Calculated properties

r²SCAN predicts that Co solute atom at the Σ3 (112) symmetric tilt grain boundary about [1$\bar{1}$0] in fcc Cu (substituting for Cu 2.0 Å from the boundary plane, one solute atom per 0.63 nm²) (remark: this method missed its lab check) has a segregation energy from a substitutional site in bulk Cu (negative if bound) of 0.01 eV.